We ran r²SCAN on a neutral Si vacancy in Co4GeSi3 in R3 (32-atom cell) (remark: doubtful: the moment doesn't fit the electron count, so bands are partly filled on this k-mesh) and found that its net spin magnetic moment per cell is 5.555 μB and its highest spin moment of any atom is 0.953 μB.
When a gallium atom occupying a silicon lattice site (site 3 of 3) in silica (SiO2) in C2 (1 in every 8 substituted) is calculated with PBE+D3(BJ), the net spin magnetic moment per cell is 1 μB and the highest spin moment of any atom is 0.203 μB.
When a germanium atom occupying an aluminum lattice site in In2AlAsSb2 in Cm (1 in every 5 substituted) is calculated with PET-OMat-S (machine-learned potential), the ΔE_sub is 0.91 eV.
When a L10 NiFe(110) slab (7.0 Å thick) is calculated with PET-OMat-S (machine-learned potential), the surface energy is 2.49 J/m².
We ran PBEsol on an In2Ga2AlP5(010) slab in Cm (6.0 Å thick) and found that its ionisation energy is 5.39 eV.
We ran HSE06 on a PbSnSSe(11-20) slab in R3m (4.2 Å thick) and found that its calculated E_gap is 1.91 eV.
When an antifluorite lithium selenide(111) slab (6.9 Å thick) is calculated with PBEsol+D3(BJ), the electron affinity (EA) is 0.93 eV.
We ran HSE06@PBE on a SiGe(001) slab in Pmma (film thickness: 16.5 Å, termination: H) and found that its electron affinity (EA) is 3.51 eV.